Computed values

In-Ga-Zn oxide (amorphous, 3:1:1 metal atomic ratio), Ga atom (bonded to 4 O; 2.95 Å from the defect) at an O vacancy with one H 2.2 Å away (charge -1; as H on metal; the missing O was bonded to 2 In and 1 Zn; the metals nearest to the vacant site are In at 1.6 Å, Zn at 1.7 Å, In at 2.4 Å, Ga at 3.3 Å and In at 3.5 Å) by HSE06 on r²SCAN geometries (remark: such values missed their lab check; a learned potential made the glass; it may ionize in a larger cell; metals trap two of the electrons, and in HSE06 such forms are almost never as stable as charge +1) => quadrupole coupling C_Q of ⁷¹Ga 26.3 MHz